First-principles data

We ran r2SCAN+rVV10 on the band of the bend of OH bonded to Si (mixed with the Si-O stretch of OH bonded to Si; motion of the slab's own bonds; the lower in wavenumber of 2 such; one mode per cell) at the reacting site before the step O-SiHCl2* + H2O → O-SiHCl(OH)* + HCl (earlier: SiHCl3 binds at O-H and loses Cl as HCl) on amorphous SiO2 with 4.1 OH per nm² (1.5 nm² cell) (remark: one small patch, and a learned potential made the glass) and found that its share of the named motion in the band is 36 %.